Simulation summary

formula & theory & remark & thermodynamic threshold energy at 0 K [eV] \\
\hline
dissociative electron capture by gaseous SbCl$_{3}$(PH$_{3}$) to give SbCl$_{2}$(PH$_{3}$)⁻ and atomic chlorine & CCSD(T)//ωB97X-D3(BJ) & not checked against measurements & 1.45 \\